Computed values

RPBE on r2SCAN geometries run on orthorhombic TiGe2 (Fddd), shear displacement of 1/2[01-1] across the (011) slip plane, cut between planes with d = 2.18 Å, axes chosen so that c > a > b (remark: not checked against measurements) finished: unstable stacking-fault energy, relaxed only along the normal = 1163 mJ/m²